Calculated properties

W3MoSi8 [Cmmm] by PET-MAD-S 1.6 (machine-learned potential) => formation energy per atom -0.3 eV per atom
PbSnBi2 [P3m1] by DFT-PBE => formation energy per atom 0.1 eV per atom
Cd2SiGeAs4 [I-4] by DFT-r2SCAN => formation energy per atom -0.2 eV per atom
RbF [Fm-3m] by RPBE (remark: doubtful: it includes the strain energy of another functional's geometry) => formation energy per atom -2.5 eV per atom; vs measured: formation enthalpy -557.7 kJ/mol (B1, 298.15 K)
CaSc2CO2 [I4/mmm] by SevenNet-0 (machine-learned potential) => formation energy per atom -2.1 eV per atom
LaCu2In [Fm-3m] by SevenNet-l3i5 (machine-learned potential) => formation energy per atom -0.3 eV per atom
Li3TlSe3 [Pm-3m] by DFT-PBEsol => formation energy per atom -0.7 eV per atom
Al2S3 [R-3c] by WC => formation energy per atom -1.2 eV per atom; vs measured: Al2S3 (P61): formation enthalpy -724 kJ/mol (single crystal, 298 K)
HfZrTi2Mo2N6 [Pm] by DFT-PBE => formation energy per atom -1.2 eV per atom
CrWCN [Pmm2] by DFT-r2SCAN => formation energy per atom -0.2 eV per atom
Hf3ZrS8 [P2/m] by PBE+D3(BJ) => formation energy per atom -1.7 eV per atom
Zn3CdGe2Si2O12 [P1] by MACE-MPA-0 (machine-learned potential) => formation energy per atom -1.8 eV per atom
Ga3NAs2 [Imm2] by PBEsol+D3(BJ) (remark: doubtful: it includes the strain energy of another functional's geometry) => formation energy per atom -0.2 eV per atom
Ba4Pd8P3NSb4 [I4mm] by DFT-PBEsol => formation energy per atom -0.6 eV per atom
Pt2Pd6SiGe7 [Cm] by PET-OMat-S (machine-learned potential) => formation energy per atom -0.5 eV per atom
wurtzite indium monoarsenide by PET-MAD-S 1.6 (machine-learned potential) => formation energy per atom -0.4 eV per atom; vs measured: InAs (ZnS type, F-43m): formation enthalpy -57.7 kJ/mol (298 K)